## orthorhombic FeP$_{2}$(010)/cubic Cs$_{2}$TeCl$_{6}$(111) junction
r²SCAN+rVV10 with HSE06 band edges results
valence offset (film less substrate): 0.234 eV
conduction offset (film less substrate): -1.34 eV

## Pnma SnS(100) on P21/m HfS3(001)
r²SCAN+rVV10 with HSE06 band edges results
valence offset (film less substrate): 1.80 eV
conduction offset (film less substrate): 1.09 eV

## orthorhombic Ca$_{2}$SnO$_{4}$(010) with a hexagonal Re(0001) overlayer
r²SCAN+rVV10 with HSE06 band edges results
remark: this method failed a lab check: a barrier's change between two metals on one substrate
electron barrier: 1.04 eV
hole barrier: 3.44 eV

## monoclinic As$_{2}$Te$_{3}$(001)/orthorhombic AlInN$_{2}$(100) [wurtzite (11-20)] junction
r²SCAN+rVV10 with HSE06 band edges results
valence offset (film less substrate): 0.976 eV
conduction offset (film less substrate): -0.874 eV

## bilayer with LaOI on top of WSi$_{2}$N$_{4}$
HSE06 with r²SCAN's spin-orbit shift results
computed lower sheet's gap: 2.73 eV
computed upper sheet's gap: 4.50 eV

## (001)-oriented Zn$_{3}$MgSe$_{4}$ surface (I-42m, No. 121)
r²SCAN results
surface energy: 0.57 J/m2

## (211)-oriented PdBaO$_{3}$ surface (Pm-3m, No. 221)
r²SCAN results
surface energy: 0.97 J/m2

## B2 PrCd(110)/rhombohedral KNdTe$_{2}$(10-14) interface
r²SCAN+rVV10 results
remark: this method failed a lab check: work of separation
work of separation: 0.818 J/m²